## the aqueous conversion of [In(C6H5O2)(H2O)5]²⁺ (octahedral, singlet, ligand bound by 1 phenolic O, protonated at phenolic O) to [In(C6H5O2)(H2O)4]²⁺ (octahedral, singlet, ligand bound by 1 phenolic O and 1 phenolic OH, protonated at coordinated phenolic O), balanced by liquid water; ligand, in any protonation state: catecholate
r2SCAN-D4/SMD//B3LYP-D4 with no outer waters results
remark: not checked against measurements
standard-state Gibbs free energy change (25 °C): -1.4 kJ mol⁻¹